{"formula": "calcium palladium copper nitride Ca2PdCuN2", "sg": "Pmmm", "xc": "r²SCAN", "density of states within about 0.2 eV of the Fermi energy [states/eV per atom]": 0.360, "free-carrier plasma energy averaged over all directions [eV]": 3.402, "direction-averaged ρλ [10⁻¹⁶ Ω m²]": 21.89}